Compound, Symmetry, Case, Method, Remark, Result
CaNi2SiAs, I4mm, "(100)-oriented surface, 6.0 Å thick film", HSE06, -, density of electronic states g(E) within roughly 0.2 eV on either side of the Fermi level 0.341 states/eV per atom
sodium lanthanum thallium iodide NaLaTl2I6, R3, "Li_Na defect, site fraction 1/4", HSE06, -, calculated maximum gap around the Fermi energy 4.138 eV; calculated energy separation between the highest filled and lowest empty states 4.138 eV
Sc-Ru-Ga-Al compound Sc3RuGa2Al3, P-62m, "(10-10)-oriented surface, 17.2 Å thick film", HSE06, doubtful: it includes the strain energy of another functional's geometry, γ_surf 1.67 J m-2
Ca-Pd-Au compound Ca2PdAu, Cmmm, -, HSEsol, -, calculated energy band gap 0.00 eV
PtNi3Si5, P3m1, "neutral Ni vacancy (next to 1 Pt and 7 Si), 36-atom cell, from the pure elements", PBEsol, -, formation energy 2.02 eV
Pd-Ni-Cu compound Pd6NiCu, P4/mmm, "Fe_Ni defect, site fraction 1/4", SOGGA11, -, density of electronic states g(E) within roughly 0.4 eV on either side of the Fermi level 1.340 states/eV per atom; spin polarization near the Fermi level -22.61 %; total spin moment per cell 8.295 μB; largest local spin magnetic moment μ_spin 3.243 μB
cadmium mercury zinc telluride CdHg2ZnTe4, P-4m2, -, HSE06, -, calculated maximum gap around the Fermi energy 0.760 eV; calculated energy separation between the highest filled and lowest empty states 0.760 eV
cesium arsenide Cs2As3, Fmmm, "Sn_As defect (site 2 of 2), site fraction 1/18", LDA, doubtful: it includes the strain energy of another functional's geometry, substitution energy E_sub 0.60 eV